First-principles data

Formula & Space group & Functional & Result \\
\hline
ZrTaAl6 & P4/mmm & DFT-r2SCAN & Al–Al nearest-neighbor distance 2.75 Å; nearest-neighbour Ta–Al distance 2.75 Å; nearest-neighbour Zr–Al distance 2.75 Å \\
Fe13Mn3 & Amm2 & DFT-r2SCAN & resistivity–mean free path product along the worst axis 15.2 ×10⁻¹⁶ Ω m²; degree of transport spin polarisation 54 % \\